DFT-PBEsol run on Ba4HfSnZr2O12 (P4/mmm) finished: density = 7.006 g/cm³, mean distance to the nearest neighbour = 2.249 Å, lattice constant a = 5.894 Å, lattice constant c = 8.329 Å, mean distance from the Zr site to its 6 nearest neighbours = 2.088 Å
r²SCAN+rVV10 run on hexagonal CdSnTe2 (P-6m2) finished: density = 5.003 g/cm³, mean distance to the nearest neighbour = 2.857 Å, lattice constant a = 4.458 Å, lattice constant c = 18.76 Å, mean distance from the Te site to its first shell of neighbours = 2.884 Å
DFT-PBEsol run on NiCr2O4 (Fd-3m), -1.5% uniaxial strain along [001] finished: density = 5.439 g/cm³, mean distance to the nearest neighbour = 1.948 Å, shortest distance from Cr to its first shell of neighbours = 1.958 Å, longest distance from Cr to its first shell of neighbours = 1.964 Å, mean transverse strain = 0.644 % [experiment: unstrained NiCr2O4 (spinel, Fd-3m): density 5.27 g/cm³]
DFT-PBE run on orthorhombic La2CdSn (Amm2) finished: density = 6.505 g/cm³, mean distance to the nearest neighbour = 3.181 Å, lattice constant a = 4.623 Å, lattice constant b = 4.663 Å, lattice constant c = 12.05 Å, mean distance from the Sn site to its 9 nearest neighbours = 3.320 Å
DFT-PBEsol run on tetragonal SrBaTi2O6 (P4/mmm) finished: density = 5.696 g/cm³, mean distance to the nearest neighbour = 2.117 Å, lattice constant a = 3.931 Å, lattice constant c = 7.859 Å, mean distance from the Ba site to its 12 nearest neighbours = 2.808 Å
DFT-PBE run on rhombohedral Sr2LaIrO6 (R-3) finished: density = 6.587 g/cm³, mean distance to the nearest neighbour = 2.144 Å, lattice constant a = 6.085 Å, lattice constant c = 14.21 Å, mean distance from the Sr site to its 12 nearest neighbours = 3.008 Å
DFT-PBE run on WC-type MoN (P-6m2) finished: density = 8.997 g/cm³, mean distance to the nearest neighbour = 2.184 Å, lattice constant a = 2.869 Å, lattice constant c = 2.847 Å, mean distance from the Mo site to its 6 nearest neighbours = 2.184 Å [experiment: a = 2.87, c = 2.81 Å (Bh); MoN (hexagonal): density 9.18 g/cm³ (theoretical (full) density)]
r²SCAN+rVV10 run on monoclinic Ga4S3Te3 (C2/m) finished: density = 5.239 g/cm³, mean distance to the nearest neighbour = 2.473 Å, lattice constant a = 19.67 Å, lattice constant b = 3.646 Å, lattice constant c = 6.763 Å, β of the conventional cell = 97.81 °